First-principles data

cubic LiAg2Ge (No. 225) / GGA-PBEsol (remark: not checked against measurements) / squared Drude plasma energy 44.0 eV²
Ti2SnC MAX phase (P63/mmc) / GGA-PBEsol (remark: not checked against measurements) / squared Drude plasma frequency (ħω_p)² along a 25.2 eV² / cc component of the squared intraband plasma frequency, (ħω_p,cc)² 10.9 eV²
Mg2Rh (I4/mmm) / GGA-PBEsol (remark: not checked against measurements) / squared Drude plasma frequency (ħω_p)² along a 25.0 eV² / cc component of the squared intraband plasma frequency, (ħω_p,cc)² 38.5 eV²
fluorite-type PtGa2 (Fm-3m) / r²SCAN (remark: not checked against measurements) / squared Drude plasma energy 71.8 eV²
L12 ScPd3 / r²SCAN (remark: not checked against measurements) / squared Drude plasma energy 24.1 eV²
hexagonal Al5W (No. 182) / RPBE (remark: not checked against measurements) / squared Drude plasma frequency (ħω_p)² along a 16.3 eV² / cc component of the squared intraband plasma frequency, (ħω_p,cc)² 11.7 eV²
Ta3AlC2 (P63/mmc) / GGA-PBEsol (remark: not checked against measurements) / squared Drude plasma frequency (ħω_p)² along a 3.65 eV² / cc component of the squared intraband plasma frequency, (ħω_p,cc)² 2.51 eV²
Cu2Cd Laves phase (P63/mmc) / r2SCAN + spin-orbit coupling (remark: not checked against measurements) / squared Drude plasma frequency (ħω_p)² along a 52.2 eV² / cc component of the squared intraband plasma frequency, (ħω_p,cc)² 41.1 eV²
face-centered cubic Rh / r2SCAN + spin-orbit coupling (remark: not checked against measurements) / squared Drude plasma energy 100 eV²
orthorhombic ScGe (No. 63) / r²SCAN (remark: not checked against measurements) / squared Drude plasma frequency (ħω_p)² along a 5.08 eV² / square of the intraband plasma energy along the b axis 9.37 eV² / cc component of the squared intraband plasma frequency, (ħω_p,cc)² 33.1 eV²
LuGe2 (Cmcm) / r²SCAN (remark: not checked against measurements) / squared Drude plasma frequency (ħω_p)² along a 36.8 eV² / square of the intraband plasma energy along the b axis 15.5 eV² / cc component of the squared intraband plasma frequency, (ħω_p,cc)² 48.0 eV²
hexagonal NbRh3 (No. 194) / r2SCAN + spin-orbit coupling (remark: not checked against measurements) / squared Drude plasma frequency (ħω_p)² along a 27.2 eV² / cc component of the squared intraband plasma frequency, (ħω_p,cc)² 30.1 eV²
Ta2Si (I4/mcm) / RPBE (remark: not checked against measurements) / squared Drude plasma frequency (ħω_p)² along a 10.1 eV² / cc component of the squared intraband plasma frequency, (ħω_p,cc)² 15.2 eV²
purple plague (AuAl2) / r2SCAN + spin-orbit coupling (remark: not checked against measurements) / squared Drude plasma energy 50.0 eV²
L11 PtCu (R-3m) / r2SCAN + spin-orbit coupling (remark: not checked against measurements) / squared Drude plasma frequency (ħω_p)² along a 54.4 eV² / cc component of the squared intraband plasma frequency, (ħω_p,cc)² 19.8 eV²
tetragonal ScNi2Si2 (No. 139) / GGA-PBEsol (remark: not checked against measurements) / squared Drude plasma frequency (ħω_p)² along a 19.3 eV² / cc component of the squared intraband plasma frequency, (ħω_p,cc)² 38.0 eV²
bcc Ta / r2SCAN + spin-orbit coupling (remark: not checked against measurements) / squared Drude plasma energy 75.7 eV²
V (Im-3m) / GGA-PBEsol (remark: not checked against measurements) / squared Drude plasma energy 71.1 eV²
Heusler Cu2HfAl / RPBE (remark: not checked against measurements) / squared Drude plasma energy 30.7 eV²
NiAs-type NiBi (No. 194) / r²SCAN (remark: not checked against measurements) / squared Drude plasma frequency (ħω_p)² along a 44.4 eV² / cc component of the squared intraband plasma frequency, (ħω_p,cc)² 34.4 eV²
tetragonal Hf2Si (No. 140) / r²SCAN (remark: not checked against measurements) / squared Drude plasma frequency (ħω_p)² along a 7.81 eV² / cc component of the squared intraband plasma frequency, (ħω_p,cc)² 22.5 eV²
δ-AuSn (No. 194) / r²SCAN (remark: not checked against measurements) / squared Drude plasma frequency (ħω_p)² along a 58.7 eV² / cc component of the squared intraband plasma frequency, (ħω_p,cc)² 49.0 eV²
CrB-type HfAl / RPBE (remark: not checked against measurements) / squared Drude plasma frequency (ħω_p)² along a 38.2 eV² / square of the intraband plasma energy along the b axis 11.4 eV² / cc component of the squared intraband plasma frequency, (ħω_p,cc)² 13.4 eV²
D019 Al3Y / RPBE (remark: not checked against measurements) / squared Drude plasma frequency (ħω_p)² along a 11.8 eV² / cc component of the squared intraband plasma frequency, (ħω_p,cc)² 30.1 eV²
cubic LiRhIn2 (No. 225) / r²SCAN (remark: not checked against measurements) / squared Drude plasma energy 51.0 eV²
tetragonal MgPd5P (No. 123) / RPBE (remark: not checked against measurements) / squared Drude plasma frequency (ħω_p)² along a 13.8 eV² / cc component of the squared intraband plasma frequency, (ħω_p,cc)² 19.2 eV²
cubic Pt7Cu (No. 225) / r2SCAN + spin-orbit coupling (remark: not checked against measurements) / squared Drude plasma energy 39.0 eV²
L21 Ni2ScAl / r²SCAN (remark: not checked against measurements) / squared Drude plasma energy 29.3 eV²
cubic Li2AuIn (No. 216) / r2SCAN + spin-orbit coupling (remark: not checked against measurements) / squared Drude plasma energy 54.5 eV²
β-ZrSi / GGA-PBEsol (remark: not checked against measurements) / squared Drude plasma frequency (ħω_p)² along a 11.5 eV² / square of the intraband plasma energy along the b axis 12.9 eV² / cc component of the squared intraband plasma frequency, (ħω_p,cc)² 15.4 eV²
cubic Li2RhGa (No. 216) / r²SCAN (remark: not checked against measurements) / squared Drude plasma energy 44.6 eV²
γ-CuBe / r²SCAN (remark: not checked against measurements) / squared Drude plasma energy 94.6 eV²